Computed values

According to DFT-PBEsol, the neutral point defect N_i in cubic V2CrMn [Fm-3m, no. 225] (32-atom cell, from the pure elements) has a formation energy of -1.03 eV.